Simulation summary

formula & space group & case & functional & remark & result & measured \\
\hline
TlInSiF₆ & P3m1 & - & r2SCAN+rVV10 & - & atomic volume 15 A^3/atom & - \\
Ca3LaSb3 & R3c & (21-31) surface & r2SCAN+rVV10 & - & E_surf 0.9 J/m2 & - \\
Lu₂BeO₄ & I4/mmm & - & r²SCAN & - & crystal density 10.19 g/cc; E_compound − E_competing phases 209 meV per atom; E_coh 6.80 eV/atom & - \\
Zn₃VO₅ & P-1 & - & r2SCAN+U+rVV10 & - & atomic volume 12 A^3/atom & - \\
ScZrTa₃WC₄ & R3m & - & r²SCAN & - & heat of formation -0.7 eV/atom & - \\
Cu₂RuO₅ & P-1 & - & r²SCAN & - & crystal density 6.25 g/cc; E_compound − E_competing phases 49 meV per atom; E_coh 4.34 eV/atom; total density of states (TDOS) at EF 0.32 per eV per atom & - \\
MgScZrN3 & Cmcm & - & AFQMC on cohesion (against r2SCAN) & - & cohesive energy correction ΔE_coh from AFQMC 0.00 eV/atom & - \\
Ag₂MnV₃S₈ (100) surface & P2₁3 & - & r2SCAN+rVV10 & - & E_surf 0.6 J/m2 & - \\
CdGaAlS₄ & I-4 & - & G0W0@r2SCAN, before the exciton & - & computed G0W0 band gap without excitonic effects 4.06 eV & - \\
Bi₄TeS₅ & P2₁/m & - & r2SCAN+rVV10 & - & atomic volume 28 A^3/atom & - \\
TiGe₅ & Pmma & - & r²SCAN & - & crystal density 5.56 g/cc; E_compound − E_competing phases 84 meV per atom; E_coh 4.15 eV/atom; total density of states (TDOS) at EF 0.22 per eV per atom & - \\
MnSO₄ & Cmcm & - & r2SCAN+U & - & heat of formation -1.8 eV/atom & formation enthalpy = -254.6 kcal/mol (298 K, evaluated from literature data) \\
YMoSbO₇ & C2/c & - & r2SCAN+rVV10 & - & heat of formation -2.4 eV/atom & - \\
Ag₃ZrNbS₅ & P1 & - & r2SCAN+rVV10 & - & crystal density 5.40 g/cc; E_compound − E_competing phases 34 meV per atom; E_coh 4.69 eV/atom; total density of states (TDOS) at EF 0.17 per eV per atom & - \\
HfAl4GeSb & Pm & - & r²SCAN & - & magnetization M 0.0 Bohr magnetons per atom & - \\
Sc4BN5 & Cmcm & - & r²SCAN & - & atomic volume 11 A^3/atom & - \\
MnPd₂Pt₂ & C2/m & - & r²SCAN & - & G 68 GPa; tensile modulus 182 GPa & - \\
Fe₃GaAl & R-3m & - & r²SCAN & - & crystal density 6.43 g/cc; E_compound − E_competing phases 110 meV per atom; E_coh 4.16 eV/atom; total density of states (TDOS) at EF 0.47 per eV per atom & - \\
CaAlO(AsO₄) & C2/c & - & HSE06 & - & computed bandgap energy 5.0 eV & - \\
BaAu2O2 & I41/amd & (103) surface & r²SCAN & may be polar & E_surf 0.7 J/m2 & - \\
LaBiSnS5 & Pmc21 & - & r2SCAN+rVV10 & - & crystal density 5.79 g/cc; E_compound − E_competing phases 34 meV per atom; E_coh 4.32 eV/atom & - \\
Ti₂NbSn (211) surface & P4₂/mmc & - & r²SCAN & - & electron work function 3.9 eV & - \\
Ni₂Pd₁₆B₃ (11-3) surface & C2/m & - & r²SCAN & - & E_surf 1.7 J/m2 & - \\
CuNiCoSnS₄ & I-4 & - & r2SCAN+rVV10 & - & atomic volume 19 A^3/atom & - \\